crystal  symmetry  case  theory  remark  result
ErAl3C3  P63/mmc, no. 194  -  DFT (r2SCAN)  -  density of states within about 0.4 eV of the Fermi energy 0.023 states/eV per atom; DOS spin polarization near E_F 11.77 %; max. atomic spin moment m_s 2.961 Bohr magnetons
Mg2Ag3Cd3  P-6m2  -  DFT (r2SCAN)  doubtful  density of states within about 0.4 eV of the Fermi energy 0.274 states/eV per atom
Co2Pd3Ni3  Cm, no. 8  -  vdW-DF2  -  density of states within about 0.4 eV of the Fermi energy 1.325 states/eV per atom; DOS spin polarization near E_F -61.42 %; max. atomic spin moment m_s 1.784 Bohr magnetons
SrCaInN  Cmcm, no. 63  barium at the calcium position, site fraction 1/8  r2SCAN+SOC  -  density of states within about 0.4 eV of the Fermi energy 0.327 states/eV per atom
TiTa5Al2C4  P3m1, no. 156  silicon at the aluminum position (next to 6 Al and 6 Ta), site fraction 1/8  DFT (r2SCAN)  -  density of states within about 0.4 eV of the Fermi energy 0.269 states/eV per atom
W2Cr2CN3  P-6m2, no. 187  neutral carbon interstitial, 32-atom host supercell  DFT (PBEsol)  -  density of states within about 0.4 eV of the Fermi energy 0.575 states/eV per atom
Mg8LaAg4  I4/mmm, no. 139  lead at the silver position, dopant: Pb, 25%  DFT (r2SCAN)  -  density of states within about 0.4 eV of the Fermi energy 0.396 states/eV per atom
beta-Ti3Au  Pm-3n, no. 223  tungsten at the gold position, dopant: W, 12.5%  hybrid DFT (HSE06)  -  density of states within about 0.4 eV of the Fermi energy 0.748 states/eV per atom
Fe3Pt4PdNi4  Pm  neutral Pt-on-Fe antisite (next to 5 Ni and 7 Pt), 24-atom cell  DFT (PBEsol)  -  density of states within about 0.4 eV of the Fermi energy 0.973 states/eV per atom; DOS spin polarization near E_F -37.39 %; total spin magnetic moment of the cell 23.92 Bohr magnetons; max. atomic spin moment m_s 3.091 Bohr magnetons
La2Pt4Ga3Al  P-4m2  -  HISS  -  density of states within about 0.4 eV of the Fermi energy 0.543 states/eV per atom
PtNi5Al6  P4/mmm, no. 123  neutral nickel vacancy (site 3 of 3), 48-atom host supercell  vdW-DF2  -  density of states within about 0.4 eV of the Fermi energy 0.397 states/eV per atom
Hf7TiC6N2  Cm  -  HSE03  -  density of states within about 0.4 eV of the Fermi energy 0.126 states/eV per atom
Hf6Zr2N  Fm-3m, no. 225  neutral hafnium vacancy, 36-atom host supercell  rev-vdW-DF2  -  density of states within about 0.4 eV of the Fermi energy 1.048 states/eV per atom
V2PdAgS4  P-3m1, no. 164  -  SCAN  -  density of states within about 0.4 eV of the Fermi energy 0.399 states/eV per atom
NbWMo2Te8  P-6m2, no. 187  iodine at the tellurium position (site 4 of 4), site fraction 1/32  BEEF-vdW  doubtful: the cells may differ in a second way, such as a distortion that only some of them made, so their differences needn't come from the stated change  density of states within about 0.4 eV of the Fermi energy 0.375 states/eV per atom
CaLaY2Ru  P4/mmm, no. 123  neutral yttrium vacancy (site 1 of 2), 30-atom host supercell  EV93  -  density of states within about 0.4 eV of the Fermi energy 1.028 states/eV per atom